Simulation summary

Cl_O in amorphous In-Ga-Zn-O (In:Ga:Zn = 5:1:6), at an O site originally bonded to Zn at 1.91 Å, Zn at 1.93 Å, Zn at 1.94 Å, Zn at 1.98 Å, Fermi level at the conduction band minimum, against ½Cl2 and ½O2 by HISS (remark: a learned potential made the glass; not checked against measurements; one site in one model) -> formation energy of the defect in the +1 charge state 2.22 eV, formation energy of the defect in the -1 charge state 2.73 eV
bare Co(0001), reaction [C2H3O2]* + Ru(tmm)(CO)3 → [C2H3O2]Ru(tmm)(CO)2* + CO (Ru(tmm)(CO)3 = tricarbonyl(trimethylenemethane)ruthenium) at a full inhibitor layer of acetic acid (bound by AcOH → C2H3O2* + ½ H2; 6.8 per nm²), 1.47 nm² cell, gas at 10 Pa by transition-state theory on optB88-vdW//r2SCAN+rVV10 (remark: not checked against measurements; from a constrained structure, not a true saddle; with estimated vibrations) -> Arrhenius activation energy of the reaction from the adsorbed state at 250 °C 1.88 eV, log10 of the first-order rate constant for reaction of the adsorbed species, in s⁻¹, at 250 °C -5.7, log10(k_−1/s⁻¹) for the reverse step at 250 °C 4.9, log10 of the reaction probability per impingement at T = 250 °C -18.7
amorphous In-Ga-O with In:Ga = 1:1, O atom (bonded to 1 In and 3 Ga; 3.93 Å from the defect) at interstitial H (charge -1; as a hydroxyl; nearest metals Ga at 2.5 Å, In at 2.6 Å, Ga at 2.8 Å, In at 3.2 Å and In at 3.3 Å) by r2SCAN (remark: not checked against measurements; a learned potential made the glass; metals trap two of the electrons, and in HSE06 such forms are almost never as stable as charge +1; without the cell's charged background, about 0.2 eV higher per unit of positive charge; with the core hole its sign may differ) -> initial-state O 1s core-level shift (CLS) from the mean O binding energy in the defect-free film -0.19 eV, initial-state O 1s core-level binding energy shift relative to the same atom in the defect-free structure 0.07 eV
gaseous Rh(SiH3)(CO)3⁻, doublet, anion of: tricarbonyl(silyl)rhodium by ωB97X-D3(BJ) -> Rh–Si separation 2.323 Å, center-to-ligand Rh-C separation 1.911 Å, C–Rh–C angle 120 °, θ(C–Rh–Si) 91 °
calcium- and vanadium-codoped wurtzite AlN, with 8.33% and 4.17% of cation sites occupied, respectively, stress-free, one quasi-random Al42Ca4V2N48 cell, single domain by LDA (remark: the same calculation in r2SCAN+rVV10 missed its lab check) -> piezoelectric charge constant d33 9.0 pm/V, piezoelectric charge constant d31 -3.6 pm/V, piezoelectric charge constant d15 -3.5 pm/V, effective piezoelectric coefficient d33,f of a clamped film along c 5.99 pm/V
monoclinic zirconium oxide, pair made of N on the O site and N on the O site, charge +3, at a 3-fold site of O, C1 symmetry by RPBE at r2SCAN's lattice -> N–N bond length at the defect 1.184 Å
bond scission in SiHBr₃* yielding SiHBr₂* + Br* on hexagonal MoSi₂(10-11) terminated by Si atoms by RPBE//rev-vdW-DF2 (remark: not checked against measurements; the surface itself rearranges) -> ΔE_rxn (species adsorbed separately) -0.45 eV
isolated Ru atom on Rh(111) precovered with 1/4 monolayer of Cl by RPBE (remark: the same calculation in r2SCAN+rVV10 missed its lab check on metal adatoms; the adatom is metastable, as it's lower once it enters or rearranges the surface; functionals disagree on its spin; the added element's arrangement is assumed) -> adatom adsorption energy E_ads (gas-phase atom as zero, negative if bound) -4.428 eV